A neutral S atom on Si's site in H-passivated Si(001)-(2×1) (2.36 nm² cell) was studied in r2SCAN+rVV10 (remark: includes a rearrangement of the surface), where its bond-averaged d(S–host) for S in the surface atomic layer equals 2.32 angstrom and its mean length of the S atom's bonds to the host (in the third atomic layer (under a dimer row)) equals 2.28 Å.
A neutral S atom on C's site in hydrogen-terminated 4H-SiC(000-1) surface (0.98 nm² cell) was studied in r2SCAN+rVV10 (remark: includes a rearrangement of the surface), where its mean length of the S atom's bonds to the host (in the third atomic layer) equals 2.27 Å.